Crystal	Space group	Case	Functional	Remark	Result
Sn4B2TeSe	P-6m2	-	PET-MAD-S 1.6 (machine-learned potential)	-	cell volume per atom 20.8 Å^3/atom
Ca2ZnO3	Immm	-	r²SCAN	-	mass density 4.334 g cm⁻³; nearest-neighbor distance averaged over all atoms 2.240 Å; lattice parameter a 3.251 Å; b 4.703 Å; cell parameter along the c axis 9.702 Å; mean distance d_avg of the 6 nearest atoms from the Zn site 2.251 Å
Ru12AlSi3	P4/mmm	-	HSE12	-	cell volume per atom 13.1 Å^3/atom
LiLa2FeO6	R-3	-1% (11-20) biaxial strain	GGA-PBEsol	not the ground state	net magnetization 0.30 μB/atom
AuInO2	R-3m	-	GGA-PBEsol	-	mass density 9.733 g cm⁻³; nearest-neighbor distance averaged over all atoms 2.072 Å; lattice parameter a 3.313 Å; cell parameter along the c axis 18.51 Å; mean distance d_avg of the 6 nearest atoms from the In site 2.182 Å
Ca4Ni4AlCd	Pmmm	-	GGA-PBEsol	-	E_form -0.24 eV/atom
Zr2FeAu	Pmc21	-	PET-OMat-S (machine-learned potential)	-	bulk elastic modulus 122 GPa
Mg2CrN3	C2/c	-	HSE	-	calculated bandgap 1.24 eV
CuNbS3	C2/m	-	r²SCAN	-	E_form -0.69 eV/atom
PuGa	P4/mmm	-	PET-OMat-S (machine-learned potential)	not the ground state	relative total energy (I4/mmm phase taken as zero) 11.34 meV/atom
PdGe2	Cmce	-	r²SCAN	-	E_form -0.15 eV/atom
CdBiSeS	R3m	-	WC	-	cell volume per atom 24.5 Å^3/atom